DFT results

porous organosilicate glass (SiCOH) with a CH3:Si ratio of 2:3 (Si27C18O45H54 model), reaction Si-CH3 + HF → Si-F + CH4 of one molecule with one Si-CH3 bond, a single 1.84 Å bond, picked for its low product energy, between the attacked Si (bound to 3 O, 1 C) and the leaving C (bound to 3 H, 1 Si, angles to the bond 109°, 111°, 113°); transition-state theory on r2SCAN+rVV10 (remark: not checked against measurements; the glass is a bond-switching model; no tunnelling or back reaction); pre-exponential factor including the ZPE term at 25 °C (log10 of the value in s⁻¹) 13.7; log10(k/s⁻¹) at 400 °C, with the molecule already next to the bond 0.9; log10(r/s⁻¹) for the per-bond rate r at 400 °C and an equilibrium gas pressure of 1 bar -4.9; pre-exponential factor including the ZPE term at 400 °C (log10 of the value in s⁻¹) 12.8; log10(k/s⁻¹) at 900 °C, with the molecule already next to the bond 5.7; log10(r/s⁻¹) for the per-bond rate r at 900 °C and an equilibrium gas pressure of 1 bar -0.5
Mn at the Σ11 (113)[1-10] symmetric tilt grain boundary in fcc Cu, one solute atom per 0.85 nm²; PBEsol (remark: the same calculation in r2SCAN missed its lab check); E_seg at the most favorable segregation site, relative to a substitutional site in bulk Cu (negative if bound) -0.07 eV